{"compound": "MgZrIrAl", "space_group": "F4̄3m, #216", "method": "PET-MAD-S 1.6 (machine-learned potential)", "arithmetic mean of the Voigt and Reuss shear moduli [GPa]": 59.35, "polycrystalline Young's modulus (Hill) [GPa]": 155.0, "elastic stiffness constant C11 [GPa]": 177.9, "elastic stiffness constant C12 [GPa]": 110.1, "elastic stiffness constant C44 [GPa]": 86.31, "Poisson's ratio (Hill)": 0.305}
{"compound": "BaSrSn₂S₄", "space_group": "P2/m, #10", "method": "DFT (PBEsol)", "arithmetic mean of the Voigt and Reuss shear moduli [GPa]": 28.02, "polycrystalline Young's modulus (Hill) [GPa]": 71.83, "Poisson's ratio (Hill)": 0.281, "longitudinal sound velocity v_l (polycrystalline) [km s⁻¹]": 4.486, "v_t (polycrystal) [km s⁻¹]": 2.474}
{"compound": "Cu₆MgAl", "space_group": "P6̄m2, #187", "method": "DFT (PBEsol)", "arithmetic mean of the Voigt and Reuss shear moduli [GPa]": 47.96, "polycrystalline Young's modulus (Hill) [GPa]": 128.4, "elastic stiffness constant C11 [GPa]": 197.3, "elastic stiffness constant C12 [GPa]": 117.8, "elastic stiffness constant C13 [GPa]": 80.16, "elastic stiffness constant C33 [GPa]": 245.2}
{"compound": "HfTiCu", "space_group": "P4/mmm, #123", "method": "PET-OMat-S (machine-learned potential)", "arithmetic mean of the Voigt and Reuss shear moduli [GPa]": 51.05, "polycrystalline Young's modulus (Hill) [GPa]": 133.5, "elastic stiffness constant C11 [GPa]": 183.5, "elastic stiffness constant C12 [GPa]": 64.91, "elastic stiffness constant C13 [GPa]": 98.21, "elastic stiffness constant C33 [GPa]": 150.5}
{"compound": "Ge₅S₂Se₂Te", "space_group": "R3m, #160", "method": "PET-OMat-S (machine-learned potential)", "arithmetic mean of the Voigt and Reuss shear moduli [GPa]": 19.68, "polycrystalline Young's modulus (Hill) [GPa]": 49.57, "elastic stiffness constant C11 [GPa]": 79.73, "elastic stiffness constant C12 [GPa]": 24.56, "elastic stiffness constant C13 [GPa]": 25.40, "elastic stiffness constant C33 [GPa]": 32.11}
{"compound": "Ta₄As₅P₃", "space_group": "P1, #1", "method": "DFT (r2SCAN)", "arithmetic mean of the Voigt and Reuss shear moduli [GPa]": 111.5, "polycrystalline Young's modulus (Hill) [GPa]": 269.5, "maximum zone-centre vibrational frequency of the computational cell [1/cm]": 372.9, "ΔE_mix vs. C2/m TaAs₂ and C2/m TaP₂ [meV atom⁻¹]": 14.61, "Poisson's ratio (Hill)": 0.209, "longitudinal sound velocity v_l (polycrystalline) [km s⁻¹]": 5.630}
{"compound": "Ga₂AlPAs₂", "space_group": "I4̄m2, #119", "method": "PET-OMAD-S (machine-learned potential)", "arithmetic mean of the Voigt and Reuss shear moduli [GPa]": 37.22, "polycrystalline Young's modulus (Hill) [GPa]": 94.68, "elastic stiffness constant C11 [GPa]": 127.7, "elastic stiffness constant C12 [GPa]": 27.62, "elastic stiffness constant C13 [GPa]": 52.39, "elastic stiffness constant C33 [GPa]": 102.8}
{"compound": "CaAg2SnSe4", "space_group": "I-4", "method": "DFT (PBEsol)", "arithmetic mean of the Voigt and Reuss shear moduli [GPa]": 7.28, "polycrystalline Young's modulus (Hill) [GPa]": 20.78, "elastic stiffness constant C11 [GPa]": 50.63, "elastic stiffness constant C12 [GPa]": 42.20, "elastic stiffness constant C13 [GPa]": 44.45}
{"compound": "Ta₃Pt", "space_group": "Pm3̄n, #223", "method": "EAM (force field)", "arithmetic mean of the Voigt and Reuss shear moduli [GPa]": 51.15, "polycrystalline Young's modulus (Hill) [GPa]": 140.0, "elastic stiffness constant C11 [GPa]": 301.0, "elastic stiffness constant C12 [GPa]": 115.0, "elastic stiffness constant C44 [GPa]": 33.49, "Poisson's ratio (Hill)": 0.368}
{"compound": "Cs₃SbS₃", "space_group": "R3m, #160", "method": "PET-MAD-S 1.6+D3(BJ) (machine-learned potential)", "arithmetic mean of the Voigt and Reuss shear moduli [GPa]": 6.92, "polycrystalline Young's modulus (Hill) [GPa]": 18.06, "elastic stiffness constant C11 [GPa]": 21.03, "elastic stiffness constant C12 [GPa]": 6.57, "elastic stiffness constant C13 [GPa]": 14.78, "elastic stiffness constant C33 [GPa]": 38.77}
{"compound": "In₃AlSb₂As₂", "space_group": "Pmm2, #25", "method": "MACE-MPA-0 (machine-learned potential)", "arithmetic mean of the Voigt and Reuss shear moduli [GPa]": 19.84, "polycrystalline Young's modulus (Hill) [GPa]": 52.19, "maximum zone-centre vibrational frequency of the computational cell [1/cm]": 309.2, "ΔE_mix vs. Pmm2 In₃AlAs₄ and Pmm2 In₃AlSb₄ [meV atom⁻¹]": 16.66, "Poisson's ratio (Hill)": 0.315, "H_V (empirical estimate) [GPa]": 2.996}
{"compound": "CaInVF₆", "space_group": "P312, #149", "method": "DFT (PBEsol)", "arithmetic mean of the Voigt and Reuss shear moduli [GPa]": 9.95, "polycrystalline Young's modulus (Hill) [GPa]": 27.08, "elastic stiffness constant C11 [GPa]": 64.50, "elastic stiffness constant C12 [GPa]": 43.82, "elastic stiffness constant C13 [GPa]": 21.92, "elastic stiffness constant C33 [GPa]": 28.96}
{"compound": "NaLiSe", "space_group": "P4/nmm, #129", "method": "DFT (PBEsol)", "arithmetic mean of the Voigt and Reuss shear moduli [GPa]": 20.57, "polycrystalline Young's modulus (Hill) [GPa]": 50.74, "elastic stiffness constant C11 [GPa]": 66.66, "elastic stiffness constant C12 [GPa]": 7.21, "elastic stiffness constant C13 [GPa]": 20.49}
{"compound": "La₂AlPb", "space_group": "Amm2, #38", "method": "MACE-MPA-0 (machine-learned potential)", "arithmetic mean of the Voigt and Reuss shear moduli [GPa]": 23.59, "polycrystalline Young's modulus (Hill) [GPa]": 60.79, "Poisson's ratio (Hill)": 0.289, "longitudinal sound velocity v_l (polycrystalline) [km s⁻¹]": 3.433, "v_t (polycrystal) [km s⁻¹]": 1.872, "Debye temperature derived from elastic moduli [K]": 196.7}
{"compound": "In₄AsP₃", "space_group": "Cm, #8", "method": "SevenNet-0 (machine-learned potential)", "arithmetic mean of the Voigt and Reuss shear moduli [GPa]": 25.63, "polycrystalline Young's modulus (Hill) [GPa]": 66.35, "Poisson's ratio (Hill)": 0.294, "H_V (empirical estimate) [GPa]": 3.870, "longitudinal sound velocity v_l (polycrystalline) [km s⁻¹]": 4.271, "v_t (polycrystal) [km s⁻¹]": 2.305}
{"compound": "Cd₂HgZn₂Se₅", "space_group": "R3m, #160", "method": "DFT (PBEsol)", "arithmetic mean of the Voigt and Reuss shear moduli [GPa]": 18.28, "polycrystalline Young's modulus (Hill) [GPa]": 49.39, "elastic stiffness constant C11 [GPa]": 77.96, "elastic stiffness constant C12 [GPa]": 43.58, "elastic stiffness constant C13 [GPa]": 38.55, "elastic stiffness constant C33 [GPa]": 100.2}
{"compound": "Rb₂AlH₅", "space_group": "P4/mmm, #123", "method": "PET-OMAD-S (machine-learned potential)", "arithmetic mean of the Voigt and Reuss shear moduli [GPa]": 16.03, "polycrystalline Young's modulus (Hill) [GPa]": 37.26, "elastic stiffness constant C11 [GPa]": 40.64, "elastic stiffness constant C12 [GPa]": 0.48, "elastic stiffness constant C13 [GPa]": 8.41, "elastic stiffness constant C33 [GPa]": 53.56}
{"compound": "TiVW₂", "space_group": "P4/mmm, #123", "method": "SevenNet-l3i5 (machine-learned potential)", "arithmetic mean of the Voigt and Reuss shear moduli [GPa]": 48.81, "polycrystalline Young's modulus (Hill) [GPa]": 135.6, "elastic stiffness constant C11 [GPa]": 261.9, "elastic stiffness constant C12 [GPa]": 172.0, "elastic stiffness constant C13 [GPa]": 168.1, "elastic stiffness constant C33 [GPa]": 303.9}
{"compound": "Al₆PSb₅", "space_group": "P3m1, #156", "method": "DFT (PBEsol)", "arithmetic mean of the Voigt and Reuss shear moduli [GPa]": 29.62, "polycrystalline Young's modulus (Hill) [GPa]": 75.74, "elastic stiffness constant C11 [GPa]": 99.63, "elastic stiffness constant C12 [GPa]": 38.81, "elastic stiffness constant C13 [GPa]": 29.35, "elastic stiffness constant C33 [GPa]": 118.8}
{"compound": "Al₄N₃P", "space_group": "Pm, #6", "method": "PET-OMAD-S (machine-learned potential)", "arithmetic mean of the Voigt and Reuss shear moduli [GPa]": 73.25, "polycrystalline Young's modulus (Hill) [GPa]": 189.2, "Poisson's ratio (Hill)": 0.292, "H_V (empirical estimate) [GPa]": 11.06, "longitudinal sound velocity v_l (polycrystalline) [km s⁻¹]": 9.112, "v_t (polycrystal) [km s⁻¹]": 4.940}
{"compound": "NbPtIr₄", "space_group": "F4̄3m, #216", "method": "PET-OMat-S (machine-learned potential)", "arithmetic mean of the Voigt and Reuss shear moduli [GPa]": 98.38, "polycrystalline Young's modulus (Hill) [GPa]": 263.2, "elastic stiffness constant C11 [GPa]": 381.9, "elastic stiffness constant C12 [GPa]": 214.2, "elastic stiffness constant C44 [GPa]": 109.5, "Poisson's ratio (Hill)": 0.338}
{"compound": "Bi₄Te₄SeS", "space_group": "P2/m, #10", "method": "rVV10", "arithmetic mean of the Voigt and Reuss shear moduli [GPa]": 19.45, "polycrystalline Young's modulus (Hill) [GPa]": 49.09, "maximum zone-centre vibrational frequency of the computational cell [1/cm]": 167.6, "ΔE_mix vs. R3̄m Bi₂Te₂Se and R3̄m Bi₂Te₂S [meV atom⁻¹]": 2.362, "Poisson's ratio (Hill)": 0.262}
{"compound": "KInH₂", "space_group": "Cmcm, #63", "method": "SG4", "arithmetic mean of the Voigt and Reuss shear moduli [GPa]": 9.62, "polycrystalline Young's modulus (Hill) [GPa]": 23.95, "maximum zone-centre vibrational frequency of the computational cell [1/cm]": 1471, "Poisson's ratio (Hill)": 0.245, "longitudinal sound velocity v_l (polycrystalline) [km s⁻¹]": 3.049, "v_t (polycrystal) [km s⁻¹]": 1.773}
{"compound": "GeSbS₃", "space_group": "R3̄, #148", "method": "DFT-LDA", "arithmetic mean of the Voigt and Reuss shear moduli [GPa]": 19.11, "polycrystalline Young's modulus (Hill) [GPa]": 48.90, "elastic stiffness constant C11 [GPa]": 95.00, "elastic stiffness constant C12 [GPa]": 37.44, "elastic stiffness constant C13 [GPa]": 18.10}
{"compound": "Mo₂BGa", "space_group": "P6₃/mmc, #194", "method": "PET-OMat-S (machine-learned potential)", "arithmetic mean of the Voigt and Reuss shear moduli [GPa]": 96.70, "polycrystalline Young's modulus (Hill) [GPa]": 245.2, "elastic stiffness constant C11 [GPa]": 278.7, "elastic stiffness constant C12 [GPa]": 110.3, "elastic stiffness constant C13 [GPa]": 136.2, "elastic stiffness constant C33 [GPa]": 262.5}
{"compound": "CdB₂GeO₆", "space_group": "R3̄, #148", "method": "DFT (PBEsol)", "arithmetic mean of the Voigt and Reuss shear moduli [GPa]": 71.43, "polycrystalline Young's modulus (Hill) [GPa]": 186.4, "elastic stiffness constant C11 [GPa]": 352.3, "elastic stiffness constant C12 [GPa]": 128.7, "elastic stiffness constant C13 [GPa]": 98.97}
{"compound": "Ta₂WMoC₂", "space_group": "Pm, #6", "method": "PET-OMat-S (machine-learned potential)", "arithmetic mean of the Voigt and Reuss shear moduli [GPa]": 123.1, "polycrystalline Young's modulus (Hill) [GPa]": 319.1, "Poisson's ratio (Hill)": 0.296, "longitudinal sound velocity v_l (polycrystalline) [km s⁻¹]": 5.529, "v_t (polycrystal) [km s⁻¹]": 2.977, "Debye temperature derived from elastic moduli [K]": 418.0}
{"compound": "Ti₃Ir", "space_group": "Fm3̄m, #225", "method": "MACE-MPA-0 (machine-learned potential)", "arithmetic mean of the Voigt and Reuss shear moduli [GPa]": 44.81, "polycrystalline Young's modulus (Hill) [GPa]": 124.4, "elastic stiffness constant C11 [GPa]": 293.1, "elastic stiffness constant C12 [GPa]": 131.1, "elastic stiffness constant C44 [GPa]": 29.47, "Poisson's ratio (Hill)": 0.388}
{"compound": "Be4SeO7", "space_group": "F-43m", "method": "PET-OMat-S+D3(BJ) (machine-learned potential)", "arithmetic mean of the Voigt and Reuss shear moduli [GPa]": 126.1, "polycrystalline Young's modulus (Hill) [GPa]": 309.9, "elastic stiffness constant C11 [GPa]": 299.7, "elastic stiffness constant C12 [GPa]": 136.0, "elastic stiffness constant C44 [GPa]": 168.4, "Poisson's ratio (Hill)": 0.229}
{"compound": "Cs₂HgS₂", "space_group": "I4/mmm, #139", "method": "PET-OMat-S (machine-learned potential)", "arithmetic mean of the Voigt and Reuss shear moduli [GPa]": 4.90, "polycrystalline Young's modulus (Hill) [GPa]": 12.96, "elastic stiffness constant C11 [GPa]": 19.11, "elastic stiffness constant C12 [GPa]": 8.86, "elastic stiffness constant C13 [GPa]": 6.36, "elastic stiffness constant C33 [GPa]": 28.64}
{"compound": "LuInO₂F₂", "space_group": "Pc, #7", "method": "DFT (PBEsol)", "arithmetic mean of the Voigt and Reuss shear moduli [GPa]": 46.38, "polycrystalline Young's modulus (Hill) [GPa]": 124.8, "maximum zone-centre vibrational frequency of the computational cell [1/cm]": 609.5, "ΔE_mix vs. P21/c InOF and P21/c LuOF [meV atom⁻¹]": 23.51, "Poisson's ratio (Hill)": 0.345, "longitudinal sound velocity v_l (polycrystalline) [km s⁻¹]": 5.057}
{"compound": "Cu₂TeI₅Br", "space_group": "P1, #1", "method": "rVV10", "arithmetic mean of the Voigt and Reuss shear moduli [GPa]": 8.07, "polycrystalline Young's modulus (Hill) [GPa]": 21.23, "maximum zone-centre vibrational frequency of the computational cell [1/cm]": 187.8, "ΔE_mix vs. R3̄ Cu₂TeBr₆ and R3̄ Cu₂TeI₆ [meV atom⁻¹]": 2.487, "Poisson's ratio (Hill)": 0.315}